Computed values

Sb₂SSe₂ (R3m) by r2SCAN+rVV10 (remark: doubtful: it includes the strain energy of another functional's geometry) => E_f -0.27 eV atom⁻¹
AgHg₂AlS₄ (Ama2) by hybrid DFT (HSE06) => E_f -0.49 eV atom⁻¹
CuGeSiP3 (Cm), (010) surface, 7.5 Å film by BEEF-vdW => conduction band minimum below the vacuum level 5.28 eV
PdNiAu₆ (I4/mmm) by EAM (force field) => GH 33.76 GPa, Hill-averaged Young's modulus 94.94 GPa, elastic stiffness coefficient c11 195.2 GPa, elastic stiffness coefficient c12 156.4 GPa, elastic stiffness coefficient c13 156.4 GPa, elastic stiffness coefficient c33 188.6 GPa
Pb₅Sn₂Se₇(010) surface (C2/m), film thickness 13.4 Å by HISS => calculated band gap Eg 1.18 eV
Zr₄FeRu₃Co₁₆ (P-43m) by DFT (r2SCAN) => net magnetization 1.34 Bohr magnetons per atom
Nb2Mo3 (P4/mmm), (110) surface, 9.0 Å film by DFT (PBEsol) => work function 4.51 eV
B₄PAs₂Sb (Pmm2), neutral arsenic vacancy (V_As) (site 1 of 2), supercell size: 32 atoms, reference: pure elements by MACE-MPA-0 (machine-learned potential) => formation enthalpy 3.87 eV
In₅Ga₂As₇ (P1), tellurium replacing arsenic (Te_As) (site 7 of 7), 1 out of 14 by hybrid DFT (HSE06) => calculated largest Eg near the Fermi energy 0.367 eV, calculated E_gap (HOMO-LUMO) 0.000 eV
Ti₃Zn₂Ga(101) surface (P4/mmm), film thickness 8.1 Å by v2-sregTM => work function 4.05 eV
Au₂BrI (P4₂cm) by r2SCAN+D3(BJ) => calculated minimum direct band gap 1.853 eV
Zn₃GaAl₁₂ (P4/mmm) by DFT (r2SCAN) => near-Fermi-level density of states (DOS, window half-width ≈ 0.4 eV) 0.363 states/eV per atom